{"compound": "Ga2 In2 Se3 Te1", "space_group": "P3m1", "system": "P on the Se site (site 3 of 3), 8.33% P", "method": "DFT (PBE)", "remark": "doubtful", "net spin moment of the cell [μB]": 0.099, "largest spin moment on one atom [μB]": 0.013}
{"compound": "Ga3Al2P4As", "space_group": "Cm", "system": "neutral Ga-on-P antisite (site 3 of 4), 30-atom cell", "method": "DFT (PBEsol)", "remark": "doubtful: the moment doesn't fit the electron count, so bands are partly filled on this k-mesh", "net spin moment of the cell [μB]": 0.745, "largest spin moment on one atom [μB]": 0.127}
{"compound": "Ba2 Cl1 P1", "space_group": "R-3m", "system": "S on the Cl site, 1 in 7", "method": "DFT (PBEsol)", "net spin moment of the cell [μB]": 0.998, "largest spin moment on one atom [μB]": 0.056}
{"compound": "Mg1 S3 Se1 Zn3", "space_group": "R3m", "system": "neutral Zn vacancy (next to 4 S), 32-atom cell", "method": "revTPSS", "remark": "doubtful", "net spin moment of the cell [μB]": 0.177, "largest spin moment on one atom [μB]": 0.044}
{"compound": "Ca1 F4 Mg1", "space_group": "Cmmm", "system": "Ag on the Mg site, 1 in 4", "method": "PBE+D3(BJ)", "net spin moment of the cell [μB]": 1, "largest spin moment on one atom [μB]": 0.650}
{"compound": "La1 N3 O6", "space_group": "R3m", "system": "C on the N site, 16.7% C", "method": "DFT (PBE)", "net spin moment of the cell [μB]": 1, "largest spin moment on one atom [μB]": 0.307}
{"compound": "Ge1 Si2", "space_group": "Cm", "system": "neutral Si vacancy (site 2 of 8), 36-atom cell", "method": "HSE06 hybrid DFT", "remark": "doubtful", "net spin moment of the cell [μB]": 0.000}
{"compound": "Hf3 Se8 Zr1", "space_group": "P2/m", "system": "Sb on the Se site (site 3 of 4), 1 in 16", "method": "PBE+D3(BJ)", "remark": "doubtful", "net spin moment of the cell [μB]": 0.463, "largest spin moment on one atom [μB]": 0.086}
{"compound": "boron nitride", "space_group": "P-6m2", "system": "C on the N site (site 1 of 2), 1 in 18", "method": "DFT-LDA", "net spin moment of the cell [μB]": 1, "largest spin moment on one atom [μB]": 0.549}
{"compound": "SiSe2", "space_group": "P21/c", "system": "Cl substituting for Se (site 1 of 4), 6.25% Cl", "method": "PBE+D3", "net spin moment of the cell [μB]": 1, "largest spin moment on one atom [μB]": 0.614}
{"compound": "Mg1 O5 Zn4", "space_group": "R3m", "system": "neutral Zn vacancy (site 4 of 4), 30-atom cell", "method": "PBEsol+D3(BJ)", "net spin moment of the cell [μB]": 1.933, "largest spin moment on one atom [μB]": 0.388}
{"compound": "F2 K4 Se2 Sr1", "space_group": "P4/mmm", "system": "Sb on the Se site (4-fold site), 12.5% Sb", "method": "revPBE+D3(BJ)", "net spin moment of the cell [μB]": 1, "largest spin moment on one atom [μB]": 0.497}
{"compound": "Al1 N2 Sc1", "space_group": "C2/m", "system": "Cd on the Al site, under +1% of biaxial strain in the (11-20) plane ({110} on the underlying cubic axes), 11.1% Cd", "method": "DFT (PBE)", "remark": "doubtful", "net spin moment of the cell [μB]": 0.402, "largest spin moment on one atom [μB]": 0.094}
{"compound": "rutile-type zirconium oxide", "system": "Bi on the Zr site, 1 in 8", "method": "r2SCAN meta-GGA", "remark": "doubtful", "net spin moment of the cell [μB]": 0.500, "largest spin moment on one atom [μB]": 0.065}
{"compound": "Ge1 O8 Si3", "space_group": "Cmmm", "system": "P on the O site (site 1 of 3), 1 in 16", "method": "DFT (PBE)", "net spin moment of the cell [μB]": 1, "largest spin moment on one atom [μB]": 0.346}
{"compound": "Cu3 Ni2", "space_group": "R-3m", "system": "Pt on the Ni site, 25% Pt", "method": "r2SCAN meta-GGA", "remark": "doubtful", "net spin moment of the cell [μB]": 1.165, "largest spin moment on one atom [μB]": 0.459}